amorphous SiO2 with 4.1 OH per nm², band of the wag of CH2 bonded to C and Si (mixed with the rock of CH3 bonded to C; one mode per cell) at the reacting site before the step O-H* + O-Si(nPr)Cl2* → (O)2Si(nPr)Cl* + HCl (earlier: Si(nPr)Cl3 binds at O-H and loses Cl as HCl), 1.5 nm² cell by PBEsol (remark: such values missed their lab check in r2SCAN+rVV10; one small patch, and a learned potential made the glass) → vibrational frequency in the harmonic approximation 1172 1/cm